DFT results

r2SCAN+D3(BJ) gives a 2D form of trigonal Ca2PbI6 (P-31m, No. 162) (3 layers) an energy of cleavage of 0.18 J/m2.

PET-OMat-S+D3(BJ) (machine-learned potential) predicts that a 2D form of monoclinic WMo2S3Te3 (Cm, No. 8) (1 layer) has an energy of cleavage of 0.63 J/m2.